Computed values

* AgOsF$_{6}$ (R$\bar{3}$): r2SCAN meta-GGA ab-plane hole mass 4.9 mₑ, hole effective mass along [001] 3.5 mₑ